{"formula": "Cs2Ag2ZnHgSe4", "sg": "C222", "xc": "DFT-r2SCAN", "volume per atom [Å³ per atom]": 28.4}
{"formula": "WNi2", "sg": "P6/mmm", "xc": "LAK", "formation enthalpy [eV per atom]": 0.13}
{"formula": "NiAsTe", "sg": "Pmn21", "case": "on the lattice of NiAsSe", "xc": "DFT-r2SCAN", "remark": "without LO-TO splitting", "ω_max(Γ) [cm^-1]": 304}
{"formula": "Mo2BGa", "sg": "P63/mmc", "xc": "DFT-r2SCAN", "formation enthalpy [eV per atom]": -0.26}
{"formula": "TaNb3AsBi3", "sg": "Pmm2", "case": "-1.2% uniaxial strain along [010]", "xc": "DFT-PBEsol", "remark": "without LO-TO splitting", "ω_max(Γ) [cm^-1]": 238}
{"formula": "La3YP4", "sg": "Pm-3m", "xc": "DFT-HSE06", "remark": "doubtful: it includes the strain energy of another functional's geometry", "mixing energy relative to LaP and YP in the Fm-3m structure [meV atom⁻¹]": 37.27}
{"formula": "Au3Zn2Al", "sg": "Cmmm", "case": "at 5 GPa", "xc": "DFT (LDA)", "N(E) within ~0.2 eV of E_F [states/eV per atom]": 0.216}
{"formula": "Na2Cd2F4BrCl", "sg": "I4mm", "xc": "DFT-r2SCAN", "theoretical density [g/cm3]": 3.866, "average nearest-neighbour interatomic distance [Å]": 2.292, "a [Å]": 5.731, "unit-cell edge length c [Å]": 12.09, "mean distance between the sodium site and the 4 closest atoms [Å]": 2.360}